crystal & case & method & result \\
\hline
wurtz-kesterite Ag2FeSiS4 & Bi-on-Si substitution, 1 in 4 & r2SCAN & length of lattice vector a 6.543 Å; lattice constant b 6.695 Å; cell parameter along the c axis 10.12 Å; average distance from the dopant site to its 4 nearest neighbors 2.650 Å; atomic volume change ΔΩ/Ω0 3.642 % \\
nine-layer rhombohedral BaRuO3 & H-on-O substitution (site 1 of 2), 1 in 18 & PBEsol & length of lattice vector a 5.693 Å; cell parameter along the c axis 21.39 Å; average distance from the dopant site to its 2 nearest neighbors 1.829 Å; atomic volume change ΔΩ/Ω0 -0.929 % \\